Computed values

r²SCAN gives the (12-32) face of ordered In1.5Al0.5O3 (#148) a surface energy γ of 1.47 J/m2.
r²SCAN gives the (110) face of tetragonal GeP (#107) a surface energy γ of 0.56 J/m2.
r²SCAN predicts that the (11-21) face of La5Ge3N (#193) has a surface energy γ of 0.97 J/m2.
r²SCAN predicts that the (210) face of Ti4Fe5Sb4 (#215) has a surface energy γ of 1.58 J/m2.
r²SCAN gives the (120) face of GeTa8TeO25 (#82) (remark: perhaps lowered by a distortion) a surface energy γ of 1.40 J/m2.
r²SCAN gives the (311) surface of KBi2 (Fd-3m) a surface energy γ of 0.23 J/m2.
r²SCAN+rVV10 gives the (001) surface of ZnAuPS4 (I-4) a surface energy γ of 0.54 J/m2.
r²SCAN predicts that the (20-25) face of Ca2Rh3Sb (#166) has a surface energy γ of 1.32 J/m2.